Computed values

Crystal  Symmetry  Case  Method  Remark  Lowest optical phonon at the zone centre (negative if imaginary) [cm⁻¹]
ordered Si₀.₅Ge₀.₅  Pmm2, no. 25  (001) biaxial strain, ε = +3%  Tersoff (force field)  -  88.87
ordered SnS₀.₅Se₀.₅  Pmn2₁, no. 31  at a pressure of 2 GPa  r²SCAN+rVV10  -  39.67
zinc-blende GaN  F-43m  +2.4% biaxial strain in the (110) plane  PET-OMat-S (machine-learned potential)  -  468.5
GePbC  P3m1  -  PET-OMAD-S (machine-learned potential)  -  31.05
NbAlMg₄O₈  I4̄, no. 82  -  MACE-MPA-0+D3(BJ) (machine-learned potential)  -  97.82
Al₂GaInP₄  R3m, no. 160  (0001) biaxial strain, ε = -3%  GGA-PBEsol  -  48.57
GaSe  C2/m, no. 12  -  SevenNet-0+D3(BJ) (machine-learned potential)  -  71.72
FeRuBi₂O₆  R3, no. 146  -  MACE-MPA-0 (machine-learned potential)  doubtful: the cell's symmetry or starting geometry may have kept it from a lower structure  75.12
L10 ZnPt  -  (001) biaxial strain, ε = -1%  LDA  -  160.8
CrNbN₂  P3m1, no. 156  -  PET-OMat-S (machine-learned potential)  -  127.0
rocksalt YSe  Fm3̄m, no. 225  (001) biaxial strain, ε∥ = -3%, ε⊥ = 0  GGA-PBE  -  195.1
BaGeF₆  R3̄m, no. 166  -  WC  -  50.60
BiSbSe₂Te  -  ultrathin sheet  PET-OMat-S+D3(BJ) (machine-learned potential)  -  48.18
SbB₃N₄  Pmm2, no. 25  -  GFN1-xTB (tight binding)  -  -125.9
CuPt2FeO4  C2/m  -  PET-OMat-S (machine-learned potential)  doubtful: it relaxed to a cell whose proportions differ from the given one's by over 8%  70.69
cubic SrTiO3  Pm-3m  at 12 GPa  rigid-ion Morse (force field)  -  193.9